DFT results

Calculations on MgZn3Si4N8 (space group P1) with PBE+D3(BJ) yield a hole conductivity effective mass (directional harmonic mean) of 1.127 m_0.
With non-SCC DFTB+LJ (tight binding), we obtain for a 2D form of rhombohedral boron nitride (1 layer) a hole conductivity effective mass (directional harmonic mean) of 0.650 m_0.